{"formula": "orthorhombic YCo", "sg": "Cmcm", "case": "[100] axis strained by -3%, remaining dimensions unchanged", "xc": "r²SCAN", "computed band gap Eg [eV]": 0.00}
{"formula": "rhombohedral HfSnPtSe6", "sg": "R3", "case": "pressure: 4 GPa", "xc": "r2SCAN+rVV10", "computed band gap Eg [eV]": 0.48}
{"formula": "Ti5Co2", "sg": "C2/c", "case": "-1% uniaxial strain along [010]", "xc": "r²SCAN", "computed band gap Eg [eV]": 0.00}
{"formula": "hexagonal BaPt", "sg": "P63/mmc", "xc": "PBEsol+U+SOC", "computed band gap Eg [eV]": 0.00}